{"compound": "intermetallic MgVRh2", "space_group": "Fm-3m", "method": "GGA-PBEsol", "C12 [GPa]": 181.7, "C44 [GPa]": 76.07, "maximum local spin moment [μB]": 0.458, "Voigt-Reuss-Hill Poisson ratio ν_VRH": 0.402, "isotropic aggregate VP [km s⁻¹]": 5.378, "transverse acoustic velocity vT in polycrystalline form [km s⁻¹]": 2.175}
{"compound": "intermetallic ZnPd2Ag", "space_group": "Fm-3m", "method": "r2SCAN meta-GGA", "mean atomic volume [A^3/atom]": 15.0}
{"compound": "Cu2CoGaSe4", "space_group": "I-42m", "method": "r2SCAN meta-GGA", "total magnetic moment per atom [Bohr magnetons per atom]": 0.29}
{"compound": "C2N2S2Se", "space_group": "Pnma", "system": "+1.2% biaxial strain parallel to (001)", "method": "rVV10", "conduction-band effective mass [m_0]": 0.77}
{"compound": "sodium ruthenium sulfide (NaRuS2)", "space_group": "P-3m1", "method": "GGA-PBEsol", "remark": "without LO-TO splitting", "maximum zone-center phonon frequency (no LO-TO splitting) [cm^-1]": 316}
{"compound": "iron molybdenum boride (FeMoB2)", "space_group": "Amm2", "method": "GGA-PBEsol", "total magnetic moment per atom [Bohr magnetons per atom]": 0.42}
{"compound": "SrNiCuZn", "space_group": "R3m", "method": "WC", "density of states within about 0.2 eV of the Fermi energy [states/eV per atom]": 0.483, "mean Fermi speed [10⁵ m/s]": 5.038}
{"compound": "MoSn3S7Te", "space_group": "P3m1", "method": "SOGGA", "density of states within about 0.4 eV of the Fermi energy [states/eV per atom]": 0.398}